Computed values

Task: estimate the r2SCAN+rVV10 result for PbHfCa2O6 (010) (P21/c) (11.6 Å slab).
Answer: ionization energy 6.5 eV

Q: What does HSEsol give for the (110) surface of Ba2Zr3O8 (C2/m) (5.7 Å film)?
A: The ionization energy is 6.0 eV.